Q: What does vdW-DF give for Ge substituting for Sb (site 2 of 5) in InAl4Sb5 (Cm) (1 in 15) (remark: doubtful: it includes the strain energy of another functional's geometry)?
A: The substitution energy is 0.84 eV.

Task: estimate the r²SCAN result for a film, in (111) orientation, of calcium fluoride (CaF2) (film thickness ~9 Å).
Answer: calculated smallest valence-to-conduction band gap at the same k-point 7.780 eV

Q: What does r²SCAN give for V_C^{0} (site 2 of 3) in ZrTa4C5 (R-3m) (simulation box of 40 atoms)?
A: The near-Fermi-level density of states (DOS, window half-width ≈ 0.4 eV) is 0.304 states/eV per atom.

Task: estimate the GFN1-xTB (tight binding) result for ScTi3N4 (Cmmm).
Answer: arithmetic mean of the Voigt and Reuss shear moduli 91.27 GPa and modulus of elasticity (Hill average) 233.3 GPa

Task: estimate the GGA-PBE result for Hf substituting for Nb in A15 Nb3Ga (Pm-3n) (1 in 24).
Answer: near-Fermi-level density of states (DOS, window half-width ≈ 0.4 eV) 1.240 states/eV per atom

Task: estimate the WC result for Pt3ZnSO5 (Pm) (remark: doubtful).
Answer: harmonic average of the effective mass of holes over crystal directions 0.680 m0

Q: What does AM05 give for In6AlGaAs4Sb4 (Pm) (remark: doubtful: it includes the strain energy of another functional's geometry)?
A: The heat of formation is -0.14 eV per atom.

Q: What does AM05 give for AlSc2N3 (Immm) (remark: doubtful: it includes the strain energy of another functional's geometry)?
A: The heat of formation is -1.62 eV per atom.

Q: What does PET-OMat-S+D3(BJ) (machine-learned potential) give for Sb_Bi^{0} in Y4Bi3Sb (Pm-3m) (relative to the pure elements, supercell of 32 atoms)?
A: The ΔE_f is -0.56 eV.

Task: estimate the GGA-PBE result for the (001) surface of orthorhombic perovskite lanthanum indate (t_film = 5.8 Å).
Answer: VBM depth below vacuum 4.90 eV

Q: What does GGA-PBEsol give for V_Ti^{0} in TiNiSi2 (P4/mmm) (relative to the pure elements, supercell of 32 atoms)?
A: The ΔE_f is 1.75 eV.

In the lab, AlSb (cubic, F-43m) shows an electron affinity of 3.6 eV.
Task: estimate the r²SCAN result for the (11-20) surface of wurtzite aluminum antimonide (t_film = 13.1 Å).
Answer: EA 3.82 eV

Q: What does HSEsol give for a nanosheet of ordered GaTe0.5Se0.5 (remark: doubtful)?
A: The EA is 3.78 eV.

Task: estimate the RPBE result for the (001) surface of diamond-cubic germanium (17.3 Å film with H-terminated surfaces).
Answer: VBM depth below vacuum 4.44 eV

Task: estimate the vdW-DF-cx result for O_i^{0} in YGe2NbO8 (I-4) (relative to the pure elements, supercell of 24 atoms) (remark: doubtful: it includes the strain energy of another functional's geometry).
Answer: ΔE_f 1.48 eV

Task: estimate the GGA-PBE result for the (0001) surface of hexagonal close-packed technetium (t_film = 17.6 Å).
Answer: near-Fermi-level density of states (DOS, window half-width ≈ 0.2 eV) 0.852 states/eV per atom

Task: estimate the GGA-PBEsol result for the (10-10) surface of 1T-palladium ditelluride (t_film = 7.0 Å).
Answer: near-Fermi-level density of states (DOS, window half-width ≈ 0.2 eV) 0.249 states/eV per atom

Q: What does DFT-LDA give for the (100) surface of In2AlN3 (Cmc21) (15.4 Å film) (remark: doubtful: it includes the strain energy of another functional's geometry)?
A: The E_surf is 1.79 J m⁻².

Task: estimate the GGA-PBEsol result for V_In^{0} in Ag6ZnIn (P4/mmm) (relative to the pure elements, supercell of 32 atoms) (remark: doubtful: it includes the strain energy of another functional's geometry).
Answer: ΔE_f 1.62 eV

Task: estimate the MACE-MPA-0+D3(BJ) (machine-learned potential) result for V_Hf^{0} in Hf2ZrTiO8 (I-42m) (relative to the pure elements, supercell of 24 atoms).
Answer: ΔE_f 15.49 eV

Q: What does PBE+D3 give for Sb_Si (next to 3 C) in GeSi5C5Sn (Cm) (sublattice concentration 1/15)?
A: The calculated occupied-unoccupied gap is 0.000 eV.

Task: estimate the GGA-PBEsol result for the (100) surface of Si5C (Imm2) (t_film = 3.5 Å).
Answer: average distance from each atom to its closest neighbor 1.961 Å, distance between the top and bottom atomic planes of the slab 2.690 Å and min. internuclear distance 1.794 Å

Task: estimate the GGA-PBE result for the (100) surface of PdSeS (Pca21) (8.5 Å film).
Answer: EA 5.00 eV

Task: estimate the revPBE result for a nanosheet of titanium tribromide (TiBr3).
Answer: largest local magnetic moment (spin contribution) 0.768 Bohr magnetons